Computed values

## HgP4Si2Zn [No. 82]
PET-MAD-S 1.6+D3(BJ) (machine-learned potential) results
bulk modulus B: 84 GPa

## KAgTl2O2 [Cm]
r²SCAN results
average volume per atom: 22.0 Å³/atom

## Zn2SSe [Cm]
GGA-PBEsol results
average volume per atom: 20.8 Å³/atom

## LiZrRhGe [F-43m]
PBEsol on HSE06 bands + spin-orbit coupling results
hole mobility μh at room temperature (averaged over directions): 24.93 cm2/V·s